Computed values

Ag₂CdSiTe₃S in Cm, (221) surface plane
functional: r2SCAN
surface energy γ: 0.3 J m⁻²

Ti₈C₂N₃ in C2/m, (111) surface plane
functional: r2SCAN
surface energy γ: 2.3 J m⁻²

Zn₁₆PbSi₁₆Sb₃₁ in C2, (111) surface plane
functional: r2SCAN
surface energy γ: 0.7 J m⁻²

LiAlSe₂ in Pna2₁, (120) surface plane
functional: r2SCAN
surface energy γ: 0.5 J m⁻²

Pd7Te in Fm-3m, (100) surface
functional: PBEsol
surface energy γ: 1.5 J m⁻²

CoIr in P-6m2, (10-11) surface
functional: r2SCAN
surface energy γ: 2.6 J m⁻²

SrCa(CO₃)₂ in Pmc2₁, (010) surface plane
functional: r2SCAN
surface energy γ: 0.8 J m⁻²

PrMg₈Zn₄ in I4/mmm, (211) surface plane
functional: r2SCAN
surface energy γ: 1.0 J m⁻²